Calculated properties

- F12Hf3ORb2 [R-3m, No. 166]: r²SCAN bulk modulus 66 GPa
- C14H10Cl2N4 [C2/c, No. 15]: r2SCAN+rVV10 electrons per atom (filled shells, C 2p) 2.7, band centre from the valence band top (filled shells, C 2p) -5.61 eV, electrons per atom (filled shells, H 1s) 0.6, band centre from the valence band top (filled shells, H 1s) -6.76 eV, electrons per atom (filled shells, N 2p) 3.4, band centre from the valence band top (filled shells, N 2p) -5.20 eV
- Ir2RhZr3 [Immm, No. 71]: r²SCAN mean interband ε2 from 800 to 2500 nm 32
- Co6Ge2C [P4/mmm]: r²SCAN mean Bader charge (Co) 0.18 e, mean Bader charge (Ge) 0.00 e, mean Bader charge (C) -1.09 e
- Sc2Ga2Al [P4/mbm]: r²SCAN electrons per atom (filled shells, Al 3p) 2.3, band centre from the Fermi level (filled shells, Al 3p) -3.06 eV
- Al2PdPt4Y [I4/mmm, No. 139]: r²SCAN bulk modulus 181 GPa
- CrMoNbW [F-43m, No. 216]: r²SCAN mean Bader charge (Nb) 0.71 e, mean Bader charge (W) -0.46 e, mean Bader charge (Mo) -0.34 e, mean Bader charge (Cr) 0.10 e
- Ta10W [C2/m]: r²SCAN reflectance (450 nm) 43 %, reflectance (550 nm) 40 %, reflectance (633 nm) 46 %, reflectance (650 nm) 51 %
- Ag3CaSn3 [R-3, No. 148]: r²SCAN mean Bader basin volume (Ca) 15.0 Å³, mean Bader basin volume (Ag) 21.4 Å³, mean Bader basin volume (Sn) 28.7 Å³
- AlLaSc2 [P4/mmm, No. 123]: r²SCAN volume 24.9 Å³ per atom
- Ge3In3La2 [Pmmm, No. 47]: r²SCAN bulk modulus 63 GPa
- AsLaPd [P6_3/mmc, No. 194]: r²SCAN electrons per atom (filled shells, La 5d) 1.9, band centre from the Fermi level (filled shells, La 5d) -3.27 eV, electrons per atom (filled shells, La 4f) 0.2, band centre from the Fermi level (filled shells, La 4f) -2.34 eV, electrons per atom (filled shells, Pd 4d) 9.3, band centre from the Fermi level (filled shells, Pd 4d) -3.68 eV